First-principles data

With HSE06+D3, we obtain for NbO₁₀V₃ (No. 6) a mean distance from V to its nearest neighbour of 1.568 Å and a mean distance from Nb to its nearest neighbour of 1.767 Å.